Calculated properties

Calculations on aluminum incorporated on the indium sublattice (Al_{In}) in UIn3 (space group Pm-3m) (1 in 24) with DFT-PBEsol (remark: doubtful: the result may have an error that comes from the set-up or the analysis) yield a maximum site-projected spin moment of 2.398 μB. Calculations on Ag2SnSSe2 (space group Cmc21) with rMS-RPBEl (remark: doubtful: it includes the strain energy of another functional's geometry) yield a heat of formation of -0.14 eV atom⁻¹. Calculations on CsCl-type CoSi (space group Pm-3m) with DFT-HSE06 yield a DOS within ~0.4 eV of EF of 0.103 states/eV per atom, a near-EF spin polarization of 43.86 % and a maximum site-projected spin moment of 1.079 μB. Calculations on nickel incorporated on the copper sublattice (Ni_{Cu}) (8-fold site) in Ag5Cu4 (space group I4/mmm) (25% Ni) with DFT-PBEsol yield a DOS within ~0.4 eV of EF of 0.422 states/eV per atom. With DFT-r2SCAN, we obtain for the (11-20) surface of Ti2PdN (space group P63/mmc) (5.9 Å film) a DOS within ~0.2 eV of EF of 0.927 states/eV per atom. Calculations on a (10-11) slab of Co5Ge3 (space group P63/mcm) (9.3 Å film) with DFT-PBEsol yield a WF of 4.66 eV. Calculations on tungsten incorporated on the palladium sublattice (W_{Pd}) in A15 V3Pd (space group Pm-3n) (1 in 8) with DFT-r2SCAN yield a DOS within ~0.4 eV of EF of 1.138 states/eV per atom. Calculations on nickel monoboride (space group Cmcm) with DFT-PBEsol yield a DOS within ~0.4 eV of EF of 0.312 states/eV per atom.